Calculated properties

* Ba<sub>2</sub>WO<sub>5</sub> (space group Pnma), (001) biaxial strain, ε<sub>∥</sub> = +1.5%, ε<sub>⊥</sub> = 0: PET-OMAD-S (machine-learned potential) strain energy E<sub>s</sub> 3.818 meV per atom, direction-averaged in-plane stress σ<sub>ip</sub> (positive for tension) 2.581 GPa
* In4SnSe8 (space group R3m), +3% uniaxial strain along [1-100], other dimensions held: PET-OMAD-S (machine-learned potential) strain energy E<sub>s</sub> 4.819 meV per atom, σ (uniaxial, tension positive) 1.876 GPa